Calculated properties

A 2D sheet of ruthenium(III) iodide (RuI3) (space group P-31m, #162) (2 monolayers) was studied in HSE06+D3(BJ) (remark: doubtful), where its EA equals 4.98 eV.

Al substituting for Zn (next to 4 Ca and 4 Sr) in SrCa3Zn2 (space group P4mm) (1 in 8) was studied in HSE06, where its energy of substitution equals 0.04 eV.